| formula | symmetry | case | method | energy of formation [eV per atom] | experiment |
|---|---|---|---|---|---|
| Ca3Ge0.905Sn0.095O | Pm-3m | random alloy | DFT-r2SCAN | -1.75 | - |
| C0.969Si0.031 | No. 227 | random mixed crystal | DFT-r2SCAN | 0.23 | - |
| triclinic SrV13O18 (strontium vanadium oxide) | No. 1 | - | r²SCAN+U | -2.46 | - |
| orthorhombic CuMnCrO4 (copper manganese chromium oxide) | No. 74 | - | DFT-r2SCAN | -1.87 | - |
| rock-salt EuS | Fm-3m | - | r²SCAN+rVV10 | -2.49 | formation enthalpy = -2.342 eV/atom (cubic, 298 K) |
| orthorhombic HfSnS3 (hafnium tin sulfide) | No. 62 | - | r²SCAN+rVV10 | -1.30 | - |
| Ti0.25Mn0.75B2 | No. 191 | random mixed crystal | DFT-r2SCAN | -0.49 | - |
| La2MgRh0.25Ti0.75O6 | No. 14 | random mixed crystal | DFT-r2SCAN | -3.37 | - |
| tuite (tricalcium phosphate) | - | - | DFT-r2SCAN | -3.12 | Ca3(PO4)2 (beta, R3c): formation enthalpy = -4120.8 kJ/mol (298.15 K) |
| orthorhombic Pb2HCl5 | No. 63 | - | r²SCAN+rVV10 | -1.12 | - |
| La3Nb0.2Sb0.8O7 | No. 63 | random mixed crystal | DFT-r2SCAN | -3.24 | - |
| rhombohedral AgBiP2Se6 | No. 148 | - | r²SCAN+rVV10 | -0.24 | - |